Computed values

Task: estimate the r2SCAN meta-GGA result for Cl at the Σ19 (331)[1-10] symmetric tilt grain boundary in fcc Cu (one solute atom per 1.11 nm²) (remark: not checked against measurements).
Answer: E_seg^FS (substitutional site in bulk Cu → most stable site on either fracture surface, negative = bound) -4.10 eV